Computed values

| crystal | space group | method | CBM effective mass [m_e] |
|---|---|---|---|
| B4AsP3 | Cm | DFT (r2SCAN) | 0.34 |
| SrGeCl6 | Fm-3m, cubic | BEEF-vdW | 0.52 |